DFT results

Q: What does r²SCAN+rVV10 give for a rearranged form of bare monoclinic HfO2(001), after replacing 2.8 O per nm² by 2 F each (1.05 nm² cell)?
A: The mean net atomic charge (Bader) before modification, surface Hf that gains 2 added F neighbors is 2.65 e, the mean QTAIM (Bader) atomic charge of surface Hf in the modified surface, 2 added F attached is 2.74 e, the mean Hf–O back-bond length before modification, for back bonds that stay intact, surface Hf bonded to 2 of the added F is 2.091 Å and the average length of the unbroken Hf–O back bonds after surface modification, for surface Hf atoms with 2 added F attached is 2.093 Å.

Q: What does r²SCAN with semicore states give for an O atom (bonded to 1 In and 2 Ga at 1.86 to 2.20 Å) in amorphous In-Ga-Zn oxide (In:Ga:Zn = 2:2:1) (defect-free, quenched sample 3) (remark: such values missed their lab check; a learned potential made the glass)?
A: The NQCC C_Q for ¹⁷O is 5.79 MHz.

Task: estimate the DLPNO-CCSD(T)/CBS//B3LYP-D4 plus ωB97M-V/SMD solvation result for the wet-etch step in which HF and H3O⁺ in water jointly break the Si-O bond of the SiO2 cluster model Si(OH)F2-OSiH3 (associative mechanism, 3 additional explicit waters, preformed etchant complex at 1 mol/L) (remark: this method missed its lab check; the change with temperature is unreliable).
Answer: base-10 logarithm of the per-bond Eyring rate in s⁻¹ at 80 °C and a pre-associated etchant concentration of 1 mol L⁻¹ 3.4

Task: estimate the PBE0-D3(BJ) result for the gas-phase reaction Pt(MeCp)Me3 + H2O → PtMe3(OH) + MeCpH (remark: not checked against measurements; a structure keeps a stray imaginary mode).
Answer: enthalpy of reaction at 298 K 159.2 kJ mol⁻¹ and molar reaction entropy Δ_rS_m at 298 K and 1 bar 39 J/(mol K)

Q: What does harmonic transition-state theory on r²SCAN+rVV10//rev-vdW-DF2 give for the reaction Mo((CH3)3CN)2(N(CH3)2)(NH)* → Mo((CH3)3CN)2(N(CH3)2)N* + H* on Mo/N-terminated β-Mo2N(001) (remark: the same calculation in rev-vdW-DF2 missed its lab check on barriers; the program warned about an electronic state)?
A: The base-10 logarithm of the forward reaction rate constant in s⁻¹ at 200 °C is 1.0, the base-10 logarithm of the forward reaction rate constant in s⁻¹ at 300 °C is 3.1, the base-10 logarithm of the forward reaction rate constant in s⁻¹ at 400 °C is 4.6 and the common logarithm of the rate constant of the back reaction in s⁻¹ per site, at 300 °C and unit coverages is 2.8.

Task: estimate the HSE06 result for a vacancy of C next to a vacancy of C in 4H-SiC (P63mc) (on the hexagonal site of C and the quasi-cubic site of C, net spin 1 μB at charge +3 and 0 μB at charge +2) (remark: the pair isn't bound at some charges; such values missed their lab check).
Answer: relaxation energy in charge state +3, from the equilibrium geometry of charge state +2 0.63 eV and relaxation energy in charge state +2, from the equilibrium geometry of charge state +3 0.60 eV

Task: estimate the rev-vdW-DF2//r²SCAN+rVV10 result for the reaction Al* + 3 F* + 3 Hacac(g) → Al vacancy + Al(acac)3(g) + 3 HF(g) at a top Al atom (originally bonded to 5 F) on 5-coordinate surface site on α-AlF3(01-12) (surface area of 1.92 nm² per cell) (remark: r2SCAN+rVV10 missed its lab check on which materials etch).
Answer: energy of the overall reaction per atom removed 3.86 eV

Q: What does ωB97M(2)//PBE0-D3(BJ) give for the gas-phase reaction Pt(MeCp)Me3 + HF → Pt(MeCp)Me2F + CH4 (remark: not checked against measurements; the barrier from the reactants' complex may be much higher)?
A: The enthalpy of activation at 298 K (one step, relative to separated reactants) is 158.1 kJ mol⁻¹.